First-principles data

With harmonic transition-state theory on RPBE//rev-vdW-DF2, we obtain for conversion of surface-bound cyclo[CCH₂CH₂CHCHCH₂CH₂CH] to cyclo[CCCH₂CH₂CHCHCH₂CH₂] by O adatoms, with OH* as co-product, on Ir(100) a log10(kf/s⁻¹) at 200 °C, per site at unit coverages of 10.6, a log10(kf/s⁻¹) at 300 °C, per site at unit coverages of 11.0, a log10(kf/s⁻¹) at 400 °C, per site at unit coverages of 11.4 and a log10 of the reverse reaction rate per site in s⁻¹ at unit coverages and 300 °C of 4.8.

Calculations on a free-standing (101̄0) slab, 0.43 nm thick, of trigonal Cu₂Al₃ (space group P3̄m1) (4 atomic layers, both faces Al-terminated) with RPBE on rescaled r2SCAN geometries (remark: not checked against measurements) yield an energy per atom relative to the bulk crystal at 0 K (excess atoms referenced to Al metal) of 0.475 eV per atom and a surface energy per nominal area at 0 K (excess atoms referenced to Al metal) of 1.07 J m-2.

With PBEsol on HSE06 geometries, we obtain for the Sc-Sc pair (ScHf–ScHf) in m-HfO₂ (charge -1, spin 1/2, about C1 symmetry, nucleus: Sc with 7 O at 2.06 to 2.33 Å, part of the defect, 2.17 Å from the atom with the most spin) (remark: this charge is never the stable one) an atomic spin population (Voronoi partitioning) of -0.009 electrons.

With r2SCAN on r2SCAN+rVV10 geometries, we obtain for an O atom (bonded to C and Hf; accepting an H bond from O; one of 2 alike) of intact adsorbed Hf(OMe)4 on hydroxylated monoclinic ZrO₂(1̄11) surface (4.5 bridging OH/nm²) (coverage 0.75 per nm²) (remark: a bond of the surface opens) a Bader effective charge of oxygen in the ground state of -1.22 e, a Bader atomic charge q(O) in the core-hole final state, hole charge counted of -0.71 e, a ΔN_Bader of the adsorbate (core-hole state minus ground state, overestimates charge transfer) of 0.18 and a peak-to-peak variation of the initial-state oxygen 1s shift among like atoms of 0.21 eV.

With r2SCAN on HSE06 geometries, we obtain for Be on Al's site next to Be on Al's site in wurtzite AlN (space group P63mc) (charge -1, spin 1/2, about Cs symmetry, nucleus: N with 1 Be at 1.77 Å and 2 Al at 1.88 Å, with the most spin) (remark: in a test radical the isotropic part was over 25% off the all-electron value) an isotropic ¹⁴N hfcc of 43.3 MHz and a ¹⁴N dipolar HFCC A_dip (A∥ = A_iso + 2A_dip) of 34.9 MHz.

With RPBE//rev-vdW-DF2, we obtain for the reaction Ti(CH3)2Cp2* → Ti(CH3)Cp2* + CH3* on Si-terminated C54-TiSi2(111) precovered with 17.6 Ti per nm² (1.82 nm² cell) (remark: the program warned about an electronic state; a lower path, on which other bonds change too, may exist; only an estimate, as no saddle converged; it binds differently on the clean surface) a transition-state energy relative to that on the clean surface, both referenced to the gas phase of -0.88 eV.

With r²SCAN, we obtain for an O atom (bonded to 2 Ga and 1 Zn; 2.91 Å from the defect) at an O vacancy holding one H (charge +1; as H on metal; the missing O was bonded to 1 Ga and 2 Zn; nearest metals Ga at 1.8 Å, Zn at 2.1 Å, Zn at 2.8 Å, Zn at 3.2 Å and Zn at 3.3 Å) in a-In–Ga–Zn–O with cation ratio In:Ga:Zn = 1:1:4 (remark: such values missed their lab check; a learned potential made the glass) an electric quadrupole coupling constant C_Q of the O-17 nucleus of 4.82 MHz and an asymmetry parameter η of the electric field gradient tensor of 0.80.

Calculations on a C atom (in C2H5; bonded to 3 H and C) of the adsorbed product of the step GaEt3 → GaEt2* + Et* on bare TiN(100) (coverage 0.86 per nm²) with RPBE ΔSCF on r2SCAN+rVV10 geometries (remark: not checked against measurements; the product may have lower forms) yield a C 1s core-level shift vs. C bonded to 3 H and C in gaseous TEGa (adsorbate-free surface work function added) of -2.56 eV.

With r²SCAN, we obtain for an O atom (bonded to 1 In and 2 Zn; 3.69 Å from the defect) at an O vacancy (charge +2; the missing O was bonded to 3 In; nearest metals In at 2.3 Å, In at 2.7 Å, In at 2.8 Å, Zn at 2.9 Å and Zn at 3.0 Å) in amorphous In-Zn-O with In:Zn = 2:1 (remark: not checked against measurements; a learned potential made the glass; includes a lasting rearrangement of the glass; without the cell's charged background, about 0.2 eV higher per unit of positive charge; with the core hole its sign may differ) an O 1s binding energy shift in the initial-state approximation, relative to the O mean in the pristine film of 0.03 eV and an initial-state O 1s core-level shift (CLS) from the same atom's binding energy in the pristine structure of 0.28 eV.

With HSE, we obtain for Ir at the Nb position (IrNb) in ζ-Nb₂O₅ (remark: spin-orbit coupling matters here, and is left out; less sure for a partly filled d or f shell; the host's gap is unsure) a trap level Et − Ev (4+/3+) of 0.45 eV, a trap depth Ec − Et (4+/3+) of 3.64 eV, a trap level Et − Ev (+/0) of 1.64 eV and a donor ionization energy (+/0) of 2.44 eV.

Calculations on Al-doped MgZnO₂ (Pmc2₁) with 3.12% of the Zn sites replaced by Al (6.6×10²⁰ cm⁻³) (ordered alloy, periodic array of neutral dopants, at the undoped r2SCAN lattice, no spin-orbit coupling) with TASK on r2SCAN geometries (remark: the same calculation in HSE06 missed its lab check) yield an EF − EV of 4.411 eV, an increase in the optical gap ΔEg,opt of 0.639 eV, an electron effective mass from the plasma frequency of 0.458 m₀ and an unscreened plasma energy ħω_p of 1.41 eV.

Calculations on MoCl₃F₃ + HCl → MoCl₄F₂ + HF (gas-phase protonolysis) with transition-state theory with Eckart tunneling on r2SCAN-D4//ωB97X-D3(BJ) (remark: the same calculation in ωB97M-V missed its lab check on rates) yield a log10 rate constant (cm3 molecule-1 s-1, 100 °C, high-P limit) of -24.1, a log10 rate constant (cm3 molecule-1 s-1, 200 °C, high-P limit) of -21.9, a log10 rate constant (cm3 molecule-1 s-1, 300 °C, high-P limit) of -20.4 and a log10 rate constant (cm3 molecule-1 s-1, 400 °C, high-P limit) of -19.4.

With PBEsol on r2SCAN geometries, we obtain for zinc interstitial in amorphous ZrSiO₄ (charge 0, mean over cells' lowest sites) (remark: not checked against measurements; a learned potential made the glass) a solution energy with bulk zinc as the reference state of 1.40 eV and a solution energy relative to a free Zn atom of -0.18 eV.

Calculations on S on Si's site near the interface of pseudomorphic Si0.75Ge0.25 on Si(001) (3.4 Å into the Si from interface 1) with HISS (remark: one site in one model; the same calculation in HSE06 missed its lab check) yield a (+2/+1) charge transition level above the VBM of Si₀.₇₅Ge₀.₂₅ of 0.37 eV and a (+1/0) charge transition level above the VBM of Si₀.₇₅Ge₀.₂₅ of 1.02 eV.

Calculations on the etch step (*Ge)2(*GeH)GeH + HCl(g) → (*Ge)2GeHCl + *GeH2 (HCl breaking the Ge-Ge dimer bond) on H-Ge(100) surface (2×1, 1 H on each dimer atom) (1.28 nm² cell) with RPBE//r2SCAN+rVV10 (remark: not checked against measurements) yield an E_ads of the reactant (negative if bound) of 0.15 eV.

Calculations on Si (space group P63/mmc) (hexagonal-diamond structure, in shear on (0001) along [1-100], other stresses relaxed) with RPBE yield a shear stress based on instantaneous area at a shear strain γ of 21% of 8.45 GPa, a shear stress based on instantaneous area at a shear strain γ of 24.5% of 8.70 GPa, a shear stress based on instantaneous area at a shear strain γ of 28% of 8.63 GPa and a shear stress based on instantaneous area at a shear strain γ of 31.5% of 8.24 GPa.

With r2SCAN+rVV10, we obtain for the reaction Si-O + HBr → Si-Br + H-O of one molecule with one Si-O bond in amorphous silicon oxycarbide with 9% C and no H (modelled as Si42C10O64) (at one 1.65 Å bond picked for a low transition state, with the attacked Si bonded to 3 O and 1 C, and the leaving O to 2 Si at an angle of 92° to the bond) (remark: not checked against measurements; the glass is a bond-switching model) a relative energy ΔE of the reactant complex (free gas + empty glass = 0) of -0.54 eV.

With r2SCAN on HSE06 geometries, we obtain for the Si-Si pair (SiAs–SiAs) in GaAs (charge -1, spin 1/2, about C2v symmetry, nucleus: As with 4 Ga at 2.44 to 2.48 Å, 4.01 Å from the atom with the most spin, mean of 4 alike) (remark: probably depends on the cell's size; the isotropic part lacks core polarization; in a test radical the isotropic part was over 25% off the all-electron value) an A_iso(⁷⁵As) of 5.23 MHz and a b(⁷⁵As) (anisotropic hf term, A∥ = a + 2b) of 6.45 MHz.

Calculations on ZrSSe (S/Zr/Se, bottom to top) atop monolayer ZrS₂, AbC BaC stacking (sites lettered from the bottom, anions in capitals, strained to a common lattice) with rev-vdW-DF2 with spin-orbit coupling (remark: not checked against measurements) yield an E_VBM(Γ) − E_vac (top side) of -5.834 eV, a fraction of the VBM probability density in layer 1 from the bottom of 0.00 %, a fraction of the VBM probability density in layer 2 from the bottom of 100 %, a CBM at M vs. vacuum (top surface) of -5.499 eV, a layer 1 contribution to the CBM (layers counted from the bottom) of 99 % and a layer 2 contribution to the CBM (layers counted from the bottom) of 1 %.

With PBEsol on HSE06 geometries, we obtain for Zn at the Si position (ZnSi) in 3C-SiC (3C polytype, charge -1, spin 1/2, about C3v symmetry, nucleus: Si with 4 C at 1.86 to 1.90 Å, 1.86 Å from the atom with the most spin, mean of 3 alike) (remark: the isotropic part lacks core polarization) a Si-29 contact hyperfine constant of 15.9 MHz and a ²⁹Si anisotropic hyperfine parameter b (with A∥ = a + 2b) of 0.16 MHz.

Calculations on a surface O atom (bonded to O and 5 La; 3.5 Å below the adsorbate-free surface's top heavy atom) beside reacted F2 (split into 2 × F (on La)) on hydroxylated hexagonal La₂O₃(0001) (10.0 OH/nm²) (coverage 0.83 per nm²) with HSE06 ΔSCF on r2SCAN+rVV10 geometries (remark: its lab check passed, but had no case like this; one of several forms of this termination; the surface is metastable, as it has a lower form; the substrate's O line converged slowly; other products may be lower; a little less sure, as it converged slowly) yield an O 1s CLS relative to the substrate component of 3.17 eV.

Calculations on S at the O position (SO) in ordered Hf₀.₅Zr₀.₅O₂ (space group Pc) (on the O site with 2 Hf + 2 Zr neighbours at a mean 2.19 Å, net spin 0 μB at charge +4 and 1 μB at charge +3, in a metastable form at charge +3) with DD-r2SCAN (remark: it has rearranged away from the named sites; one charge is never the lowest (negative U); the carrier changes its orbital on the way; one vibration describes it poorly; an unsure charge correction; the host also self-traps holes; such barriers missed their lab check, and real ones can be far lower) yield a classical h⁺ capture barrier (CCD curve crossing, q_initial = +3) of 0.02 eV and an activation barrier for capture of a hole at charge +3, Marcus model of 0.04 eV.

Calculations on a shorted capacitor of wurtzite Al0.75Y0.25N (0001) between Ta-ended TaC(111) electrodes (8 cation planes thick, ordered alloy with zigzag chains of the rarer cation, rock-salt TaC strained to fit the film, abrupt single-domain model) with r2SCAN+rVV10 (remark: not checked against measurements) yield a mean out-of-plane polar cation–anion off-centring in the bulk material of 0.57 Å.

Calculations on an unsupported Ø 1.21 nm nanowire with [110] axial orientation, made of tetragonal Ru₂Al₃ (space group I4/mmm) (37 atoms per repeat, as Al22Ru15) with PBEsol on rescaled r2SCAN geometries (remark: functionals differ widely on its moments) yield a N(EF) of 0.526 states/(eV atom).

With r²SCAN, we obtain for the N-P pair (NO–PSi) in zircon (ZrSiO₄) (charge 0, Cs symmetry, atom: the defect's P, with 1 N and 3 O as neighbours) an on-site force constant along the stiffest axis (all other atoms fixed) of 69.2 eV/Å², a self-force constant along the middle principal axis with the rest of the lattice frozen of 52.8 eV/Å² and an on-site force constant along the softest direction (all other atoms fixed) of 45.9 eV/Å².

With r2SCAN ΔSCF on r2SCAN+rVV10 geometries, we obtain for an Al atom (bonded to 3 C, and to O of the surface) of intact adsorbed Al(iPr)3 on α-cristobalite SiO2(101) with 4.9 single silanols per nm² (coverage 0.61 per nm²) (remark: not checked against measurements) a core-level Al 2p3/2 binding-energy shift (relative to Al bonded to 3 C in gaseous Al(iPr)3) of -1.31 eV, an initial-state part of the Al 2p3/2 shift (relative to Al bonded to 3 C in gaseous Al(iPr)3) of -0.65 eV and a final-state (screening) part of the Al 2p3/2 shift (relative to Al bonded to 3 C in gaseous Al(iPr)3) of -0.66 eV.

With GGA-PBEsol, we obtain for In_5 supported on β-Si₃N₄ (101̄0) with 4.5 NH₂ per nm² and 4.5 NH per nm² (unreacted with the surface) (remark: the same calculation in r2SCAN+rVV10 missed its lab check; the flat form isn't level) an E_upright/heaped − E_flat of -0.38 eV.

Calculations on the reaction OH* + NH3 → NH2* + H2O (surface group's replacement) on hydroxylated bixbyite In2O3(111), with 3.4 bridging OH per nm² (1.78 nm² cell) with transition-state theory on HSE06-D3(BJ)//r2SCAN+rVV10 (remark: not checked against measurements; the barrier may be largely the molecule's release from another site; the products lie above the transition state) yield a log₁₀ of the first-order rate constant for reaction from the adsorbed state, in s⁻¹, at 400 °C of 5.7.

With GGA-PBEsol, we obtain for a single Pd adatom on Ti(0001) (unreacted with the surface) (remark: the same calculation in r2SCAN+rVV10 missed its lab check; the program warned about an electronic state; the slab's magnetism may be an artefact) a binding energy relative to the free atom (positive = bound) of 5.44 eV.

Calculations on an O atom (bonded to 1 In, 2 Ga and 1 Zn at 1.88 to 2.26 Å) in a-In–Ga–Zn–O with cation ratio In:Ga:Zn = 1:2:1 (defect-free, quenched sample 7) with LAK on r2SCAN geometries (remark: such values missed their lab check; a learned potential made the glass) yield an electric quadrupole coupling constant C_Q of the O-17 nucleus of 3.11 MHz.

Calculations on the dissociation step Si₂H₆(ad) → 2 SiH₃(ad) on Ru(0001) initially covered with 1.9 × 10¹⁴ acac per cm² (1.59 nm² cell, acac: acetylacetonate) with optB88-vdW//rev-vdW-DF2 (remark: the same calculation in rev-vdW-DF2 missed its lab check on clean surfaces' barriers; a bond is so stretched that an adsorbate may be little more than its pieces; the barrier may be too high, as the path starts above the reactants' lowest state; an earlier saddle may be higher) yield an activation energy of the reverse reaction from the separately adsorbed products of 1.07 eV.

With r²SCAN, we obtain for Hf₀.₅Zr₀.₅O₂:(Y,H) in the polar Pca2₁ phase, 3.12% cation-site Y and 1.56% anion-site H (stress-free, one quasi-random Zr16Hf15YO63H cell, uniform polarization reversal through the tetragonal structure) (remark: not checked against measurements) a barrier height for polarization switching of 57.0 meV per formula unit, an energy of the switched state relative to the initial state, with the dopant sites unchanged of 7.7 meV per formula unit and a spontaneous polarisation along c, taken as half the switched charge of 49.9 μC cm⁻².